Computed values

r²SCAN gives a Zn atom (with a share of the trapped electrons; neighbours O at 2.02, 2.03 and 2.11 Å; nearest metal Zn at 2.51 Å; 1.54 Å from the defect) at an O vacancy (charge 0; the missing O was bonded to 1 Ga and 3 Zn; nearest metals Zn at 1.5 Å, Zn at 1.6 Å, Zn at 1.6 Å, Ga at 2.6 Å and Zn at 3.2 Å) in amorphous Ga-Zn-O with Ga:Zn = 1:5 (remark: such values missed their lab check; a learned potential made the glass) a ⁶⁷Zn C_Q of -9.7 MHz and an asymmetry parameter of the nuclear quadrupole interaction of 0.72.

LAK on r2SCAN geometries gives a Zn atom (bonded to 4 O; 3.10 Å from the defect) at interstitial H (charge -1; as H on metal; nearest metals Ga at 1.7 Å, In at 1.8 Å, Zn at 3.0 Å, In at 3.0 Å and Zn at 3.1 Å) in amorphous In-Ga-Zn oxide (In:Ga:Zn = 2:1:2) (remark: such values missed their lab check; a learned potential made the glass; usually not the lowest form at this charge; includes a lasting rearrangement of the glass) a ⁶⁷Zn C_Q of 21.3 MHz.

r²SCAN gives a Zn atom (bonded to 4 O; to 5 O without the defect; 4.00 Å from the defect) at an O vacancy holding two H (charge 0; as two H on metals; the missing O was bonded to 1 Ga and 3 Zn; nearest metals Zn at 1.7 Å, Zn at 2.0 Å, Ga at 2.3 Å, Zn at 2.9 Å and Ga at 3.2 Å) in amorphous In-Ga-Zn-O (In:Ga:Zn = 1:3:2) (remark: such values missed their lab check; a learned potential made the glass) a ⁶⁷Zn C_Q of 25.5 MHz and an asymmetry parameter of the nuclear quadrupole interaction of 0.76.

r²SCAN gives a Zn atom (bonded to 5 O; 3.23 Å from the defect) at an O vacancy (charge 0; the missing O was bonded to 2 In and 1 Zn; nearest metals In at 1.6 Å, Zn at 1.6 Å, In at 2.1 Å, Zn at 2.9 Å and Zn at 3.2 Å) in amorphous In-Zn-O with In:Zn = 1:2 (remark: such values missed their lab check; a learned potential made the glass; the sign means little, as η is near 1) a ⁶⁷Zn C_Q of 14.7 MHz and an asymmetry parameter of the nuclear quadrupole interaction of 0.90.

LAK on r2SCAN geometries predicts that a Zn atom (bonded to 4 O; to 5 O without the defect; 2.35 Å from the defect) at an O vacancy holding two H (charge 0; as two H on metals; the missing O was bonded to 1 In and 2 Zn; nearest metals Zn at 2.0 Å, In at 2.1 Å, Zn at 2.3 Å, In at 3.4 Å and In at 3.4 Å) in amorphous In-Zn-O with In:Zn = 2:1 (remark: such values missed their lab check; a learned potential made the glass) has a ⁶⁷Zn C_Q of 36.5 MHz.

r2SCAN with semicore states predicts that a Zn atom (bonded to 4 O at 1.94 to 2.01 Å) in amorphous In-Ga-Zn-O (In:Ga:Zn = 2:1:1) (defect-free, quenched sample 8) (remark: such values missed their lab check; a learned potential made the glass) has a ⁶⁷Zn C_Q of -10.5 MHz.

LAK on r2SCAN geometries gives a Zn atom (bonded to 4 O; 2.67 Å from the defect) at an O vacancy (charge +2; the missing O was bonded to 1 In, 1 Ga and 2 Zn; nearest metals Zn at 1.9 Å, Ga at 2.2 Å, In at 2.6 Å, Zn at 2.7 Å and Zn at 3.0 Å) in amorphous InGaZnO4 with a low mass density of 4.75 g cm⁻³ (remark: such values missed their lab check; a learned potential made the glass; includes a lasting rearrangement of the glass) a ⁶⁷Zn C_Q of -31.7 MHz.

r²SCAN gives a Zn atom (bonded to 4 O; 2.25 Å from the defect) at two interstitial H from a split H2 (charge 0; as one H on metal and a hydroxyl; the metals nearest to either H are Zn at 1.7 Å, Zn at 1.8 Å, Zn at 2.2 Å, In at 2.6 Å and In at 2.8 Å) in amorphous In-Ga-Zn-O (In:Ga:Zn = 2:1:3) (remark: such values missed their lab check; a learned potential made the glass) a ⁶⁷Zn C_Q of 14.5 MHz and an asymmetry parameter of the nuclear quadrupole interaction of 0.46.

HSE06 on r2SCAN geometries gives a Zn atom (bonded to 4 O; 3.89 Å from the defect) at interstitial H (charge +1; as a hydroxyl; nearest metals Ga at 2.4 Å, Zn at 2.7 Å, Ga at 2.8 Å, Zn at 2.8 Å and Ga at 3.4 Å) in amorphous Ga-Zn-O with Ga:Zn = 1:1 (remark: such values missed their lab check; a learned potential made the glass; the sign means little, as η is near 1) a ⁶⁷Zn C_Q of -23.9 MHz.

LAK on r2SCAN geometries gives a Zn atom (bonded to 4 O; to 5 O without the defect; 2.74 Å from the defect) at an O vacancy with one H 2.5 Å away (charge -1; as H on metal; the missing O was bonded to 2 In, 1 Ga and 1 Zn; the metals nearest to the vacant site are In at 1.8 Å, In at 1.9 Å, In at 2.7 Å, In at 3.3 Å and Ga at 3.6 Å) in amorphous In-Ga-Zn oxide (In:Ga:Zn = 5:1:3) (remark: such values missed their lab check; a learned potential made the glass; it may ionize in a larger cell; metals trap two of the electrons, and in HSE06 such forms are almost never as stable as charge +1; the sign means little, as η is near 1) a ⁶⁷Zn C_Q of -20.3 MHz.

LAK on r2SCAN geometries gives a Zn atom (bonded to 5 O at 1.96 to 2.20 Å) in amorphous In-Ga-Zn-O (In:Ga:Zn = 3:2:1) (defect-free, quenched sample 6) (remark: such values missed their lab check; a learned potential made the glass) a ⁶⁷Zn C_Q of 30.8 MHz.

HSE06 on r2SCAN geometries gives a Zn atom (bonded to 4 O; 3.11 Å from the defect) at an O vacancy (charge +2; the missing O was bonded to 1 Ga and 3 Zn; nearest metals Ga at 1.8 Å, Zn at 2.2 Å, Zn at 2.3 Å, Zn at 2.3 Å and Zn at 3.1 Å) in amorphous Ga-Zn-O with Ga:Zn = 1:2 (remark: such values missed their lab check; a learned potential made the glass) a ⁶⁷Zn C_Q of 17.7 MHz.

LAK on r2SCAN geometries gives a Zn atom (bonded to 4 O at 1.94 to 2.10 Å) (the higher in coupling of 2 such) in amorphous In-Zn-O with In:Zn = 1:3 (defect-free, quenched sample 5) (remark: such values missed their lab check; a learned potential made the glass) a ⁶⁷Zn C_Q of -20.0 MHz.

HSE06 on r2SCAN geometries predicts that a Zn atom (bonded to 4 O; 3.91 Å from the defect) at an O vacancy holding one H (charge -1; as H on metal; the missing O was bonded to 1 In and 2 Zn; nearest metals Zn at 1.6 Å, Zn at 1.8 Å, In at 1.8 Å, Zn at 2.8 Å and In at 2.9 Å) in amorphous In-Ga-Zn-O (In:Ga:Zn = 1:1:4) (remark: such values missed their lab check; a learned potential made the glass; metals trap two of the electrons, and in HSE06 such forms are almost never as stable as charge +1) has a ⁶⁷Zn C_Q of -13.2 MHz.

HSE06 on r2SCAN geometries predicts that a Zn atom (bonded to 4 O; 2.47 Å from the defect) at interstitial H (charge +1; as a hydroxyl; nearest metals Zn at 2.3 Å, Zn at 2.4 Å, Zn at 2.5 Å, Zn at 2.6 Å and Zn at 3.1 Å) in amorphous In-Zn-O with In:Zn = 1:5 (remark: such values missed their lab check; a learned potential made the glass; the sign means little, as η is near 1) has a ⁶⁷Zn C_Q of -12.6 MHz.

LAK on r2SCAN geometries gives a Zn atom (bonded to 4 O; 3.41 Å from the defect) at an O vacancy holding two H (charge 0; as two H on metals; the missing O was bonded to 4 In; nearest metals In at 2.1 Å, In at 2.2 Å, In at 2.3 Å, In at 2.4 Å and Ga at 3.2 Å) in amorphous In-Ga-Zn-O (In:Ga:Zn = 4:1:1) (remark: such values missed their lab check; a learned potential made the glass; the sign means little, as η is near 1) a ⁶⁷Zn C_Q of 12.9 MHz.

HSE06 on r2SCAN geometries gives a Zn atom (bonded to 4 O; 2.57 Å from the defect) at interstitial H (charge -1; as a hydroxyl; nearest metals Zn at 2.6 Å, In at 2.6 Å, In at 2.7 Å, In at 2.8 Å and In at 2.8 Å) in amorphous In-Zn-O with In:Zn = 5:1 (remark: such values missed their lab check; a learned potential made the glass; it may ionize in a larger cell; metals trap two of the electrons, and in HSE06 such forms are almost never as stable as charge +1; includes a lasting rearrangement of the glass; the sign means little, as η is near 1) a ⁶⁷Zn C_Q of -25.6 MHz.

LAK on r2SCAN geometries gives a Zn atom (bonded to 4 O; 3.12 Å from the defect) at interstitial H (charge -1; as H on metal; nearest metals Zn at 1.7 Å, Zn at 1.9 Å, In at 2.3 Å, Zn at 2.5 Å and Zn at 3.1 Å) in amorphous In-Ga-Zn-O (In:Ga:Zn = 5:1:6) (remark: such values missed their lab check; a learned potential made the glass; usually not the lowest form at this charge; includes a lasting rearrangement of the glass) a ⁶⁷Zn C_Q of -14.5 MHz.

HSE06 on r2SCAN geometries gives a Zn atom (bonded to 4 O; 4.00 Å from the defect) at interstitial H (charge +1; as a hydroxyl; nearest metals Zn at 2.4 Å, Zn at 2.4 Å, Zn at 2.5 Å, Ga at 2.6 Å and Zn at 2.6 Å) in amorphous In-Ga-Zn oxide (In:Ga:Zn = 1:3:6) (remark: such values missed their lab check; a learned potential made the glass) a ⁶⁷Zn C_Q of -15.4 MHz.

r²SCAN gives a Zn atom (neighbours O at 1.86, 2.00, 2.09 and 2.29 Å; nearest metal Ga at 2.85 Å; 3.85 Å from the defect) at an O vacancy (charge +2; the missing O was bonded to 2 Ga and 2 Zn; nearest metals Ga at 2.1 Å, Ga at 2.3 Å, Zn at 2.4 Å, Zn at 2.7 Å and Ga at 3.6 Å) in amorphous Ga-Zn-O with Ga:Zn = 2:1 (remark: such values missed their lab check; a learned potential made the glass; the sign means little, as η is near 1) a ⁶⁷Zn C_Q of -34.7 MHz and an asymmetry parameter of the nuclear quadrupole interaction of 0.90.

LAK on r2SCAN geometries gives a Zn atom (bonded to 4 O; to 5 O without the defect; 2.21 Å from the defect) at an O vacancy (charge 0; the missing O was bonded to 2 Ga and 1 Zn; nearest metals Ga at 1.5 Å, Ga at 1.6 Å, Zn at 2.2 Å, Zn at 3.6 Å and Zn at 3.6 Å) in amorphous In-Ga-Zn-O (In:Ga:Zn = 1:4:1) (remark: such values missed their lab check; a learned potential made the glass) a ⁶⁷Zn C_Q of 21.5 MHz.

r²SCAN gives a Zn atom (bonded to 5 O; 3.85 Å from the defect) at interstitial H (charge +1; as a hydroxyl; nearest metals Ga at 2.4 Å, Ga at 2.5 Å, Zn at 2.9 Å, In at 3.1 Å and Ga at 3.2 Å) in amorphous In-Ga-Zn-O (In:Ga:Zn = 1:2:1) (remark: such values missed their lab check; a learned potential made the glass) a ⁶⁷Zn C_Q of -13.1 MHz and an asymmetry parameter of the nuclear quadrupole interaction of 0.69.

r²SCAN predicts that a Zn atom (bonded to 4 O; 2.74 Å from the defect) at an O vacancy holding one H (charge -1; as H on metal; the missing O was bonded to 4 In; nearest metals In at 1.7 Å, In at 1.9 Å, In at 2.6 Å, In at 2.6 Å and In at 4.0 Å) in amorphous In-Ga-Zn oxide (In:Ga:Zn = 10:1:1) (remark: such values missed their lab check; a learned potential made the glass; it may ionize in a larger cell; metals trap two of the electrons, and in HSE06 such forms are almost never as stable as charge +1) has a ⁶⁷Zn C_Q of -16.1 MHz and an asymmetry parameter of the nuclear quadrupole interaction of 0.44.

r2SCAN with semicore states gives a Zn atom (bonded to 4 O at 1.90 to 2.03 Å) (the lower in coupling of 2 such) in amorphous In-Zn-O with In:Zn = 1:1 (defect-free, quenched sample 5) (remark: such values missed their lab check; a learned potential made the glass) a ⁶⁷Zn C_Q of 17.7 MHz.